Calculated properties

Mo4Co3 (space group Cmmm), neutral C interstitial, 28-atom cell by GGA-PBEsol → mean density of states in a window of roughly ±0.4 eV centred on EF 0.962 states/eV per atom
Nb5Ru6Pt (space group Immm) by HISS → mean density of states in a window of roughly ±0.4 eV centred on EF 0.390 states/eV per atom
MgScPt4Si2 (space group Amm2, no. 38), gold incorporated on the platinum sublattice (AuPt) (site 2 of 2), substitution level 1/12 by r²SCAN → mean density of states in a window of roughly ±0.4 eV centred on EF 0.273 states/eV per atom
MgHfPtZn (space group F-43m, no. 216), neutral nitrogen interstitial (N_i), 32-site supercell by HSE → mean density of states in a window of roughly ±0.4 eV centred on EF 0.276 states/eV per atom
B20 CoSi (space group P213), Sb substituting for Co, 1 in 16 by SOGGA11 → substitution energy E_sub 5.69 eV
HfPt2S3Se3 (space group P3m1, no. 156), neutral missing sulfur atom (VS) (site 1 of 3), 36-atom supercell, referenced to the pure elements by rev-vdW-DF2 (remark: doubtful: it includes the strain energy of another functional's geometry) → formation energy 2.27 eV
Pd6ZnIn5 (space group C2/m), Ag substituting for Pd (next to 7 In, 6 Pd and 1 Zn), 1 in 12 by r²SCAN → lattice constant a 7.968 Å, b lattice parameter 13.73 Å, lattice constant c 4.567 Å, ⟨dNN⟩ (dopant site, 14-fold coordination) 3.020 Å, relative change in mean atomic volume 1.024 %
La3BiS2 (space group P-3m1), (11-20) surface, 6.4 Å film by r²SCAN → calculated band-gap energy 0.00 eV
WMo11 (space group Immm, no. 71), neutral missing molybdenum atom (VMo) (site 1 of 5), supercell of 24 atoms, under tungsten-rich conditions by mBEEF (remark: doubtful: it includes the strain energy of another functional's geometry) → formation energy 3.45 eV
Na (space group Im-3m), (111) surface, 9.6 Å film by PET-MAD-S 1.6 (machine-learned potential) → surface energy γ 0.29 J/m² [expt.: Na (Im-3m): mean surface energy = 0.28 J/m²]
Ag5ZnSb (space group P4/mmm, no. 123) by r²SCAN → ΔHf 0.09 eV atom⁻¹
HfTiP (space group P31m), neutral P vacancy (next to 3 Hf and 6 Ti), 27-atom cell, from the pure elements by GGA-PBEsol → formation energy 4.45 eV